First-principles data

Task: estimate the ωB97M-V/SMD//B3LYP-D4 result for the aqueous cleavage of the Si-F bond of Si(OSiH3)3-F (a cluster model of fluorinated SiO2) by water (helped by H3PO4) (3 further explicit waters, etchant at 1 mol/L, associative path) (remark: this method missed its lab check; a structure keeps a stray imaginary mode).
Answer: G(INT2, adduct) − G(separated reactants) at 25 °C 63.8 kJ mol⁻¹

Task: estimate the LC-ωPBE-D3(BJ)/SMD//B3LYP-D4 result for HF-mediated Si–O bond scission in the SiO$_2$ model cluster Si(OSiH$_3$)$_2$Cl-OSiH$_3$ in water (3 extra explicit H2O, [etchant] = 1 M, associative pathway) (remark: this method missed its lab check; a structure keeps a stray imaginary mode).
Answer: G(INT2, adduct) − G(separated reactants) at 25 °C 45.7 kJ mol⁻¹

Q: What does PBE0-D3(BJ)/SMD//B3LYP-D4 give for Si–Ge bond cleavage in Si(GeH$_3$)$_2$(OH)-GeH$_3$ (a cluster model of SiGe) by HF$_2$⁻ in aqueous solution (3 extra explicit H2O, [etchant] = 1 M, associative pathway) (remark: this method missed its lab check; a structure keeps a stray imaginary mode)?
A: The ΔG of the second intermediate vs. separated reactants (bond broken, new group bound to the center, 25 °C) is 49.1 kJ mol⁻¹.